crystal	case	functional	remark	reaction energy relative to isolated adsorbed species, without coadsorbate interactions [eV]
the reaction Ru(cyclo[CH2CHCHCHCHCH])(PhEt)* → Ru(PhEt)* + cyclo[CH2CHCHCHCHCH]* on Ru(0001)	PhEt: ethylbenzene	optB88-vdW//rev-vdW-DF2	this method puts whole depositions too far uphill	-1.02